Within r2SCAN+rVV10, HgI4 [No. 115] is found to have a smallest principal plasma frequency ħω_p of 0.03 eV, a solar absorptance of a flat surface of 48 %, a plasmonic quality factor −ε1/ε2 at 633 nm of 0.29, a reflectance at 633 nm of 61 %, a T_vis (daylight, 10 nm thick film) of 90 % and a reflectance contrast between polarisations at 633 nm of 67 points.